Computed values

Q: What does DFT-PBE give for Pb2ZrHfO6 [Pmm2, orthorhombic] (with the lattice vectors of Pb2ZrTiO6)?
A: The calculated electronic band gap is 2.2 eV.